1. aqueous oxidation of the Si-Si bond of SiH(OH)-SiH2 in the ring SiH(OH)(SiH2)3 (a cluster model of amorphous silicon) by HO2⁻, extra explicit H2O: 3, etchant: 1 mol/L, reaction type: multistep oxidation: DLPNO-CCSD(T)/CBS//B3LYP-D4 plus ωB97M-V/SMD solvation (remark: this method missed its lab check) Gibbs energy barrier at 25 °C (largest rise from the reactants or any minimum reached first, even off the path) 29.1 kJ/mol, log10 of the Eyring rate per bond in s⁻¹ (25 °C, 1 mol/L of etchant) 7.7
2. substitutional nitrogen (N_O) near the interface in an amorphous Al2O3-on-InGa3Zn2O8 stack, both layers amorphous, at a depth of 1.1 Å in amorphous InGa3Zn2O8 from interface 1, with 2 Ga and 1 In nearest neighbors: HSE (remark: one site in one model; this method missed its lab check) isotropic N-14 hyperfine coupling of the atom with the most spin (charge state +3) 26.9 MHz
3. free-standing HfO2 slab (parent phase: tetragonal P42/nmc, orientation: (112), cation layers: 7), bare slab, Miller indices for a 3.6 × 3.6 × 5.2 Å cell: r2SCAN+rVV10 (remark: not checked against measurements) effective coordination number in cation layer 1 (counted from the surface, mean of both faces) 5.2, effective coordination number in cation layer 2 (counted from the surface, mean of both faces) 5.8, effective coordination number in cation layer 3 (counted from the surface, mean of both faces) 6.6, effective coordination number in cation layer 4 (counted from the surface, mean of both faces) 6.2
4. thermal ALD of Cu on Cu(111) from Cu(acac)2, then H2O, doses: 10 Pa for 2 s then 100 Pa for 10 s, with 5 s purges, acac: acetylacetonate: a mean-field microkinetic model on optB88-vdW//rev-vdW-DF2 (worse than guessing on published processes) (remark: this model missed its lab check; the precursor already loosens a ligand as it lands; the model has no sink for the precursor's carbon, so any that stays limits growth; saturation is unsure, as dense layers rebuild the surface; no growth of Cu, with solid CuO favoured; that may be false, as this functional puts deposition too far uphill) net Cu growth per cycle (100 °C) 0.00 atoms/nm²